Computed values

compound & space group & functional & result \\
\hline
Rb2KCaCl5 & No. 71 & r2SCAN+rVV10 & hole effective mass along [010] 0.81 m_0 \\
Tl2Sr3Br8 & C2/m & r2SCAN+rVV10 & effective hole mass along a direction 4° from the a axis 1.3 m_0; hole mass 4° off the ab-plane normal 5.7 m_0; hole effective mass along [010] 6.6 m_0 \\
PdGeTe3 & No. 12 & r2SCAN+rVV10 & hole mass mh at 8 degrees from [101] 0.44 m_0; hole mass mh at 18 degrees from [10−1] 1.3 m_0; hole effective mass along [010] 2.0 m_0 \\
FrK3S2 & No. 26 & r2SCAN+rVV10 & effective mass of holes in the c direction 2.4 m_0; mh* (∥ a) 2.8 m_0; hole effective mass along [010] 4.5 m_0 \\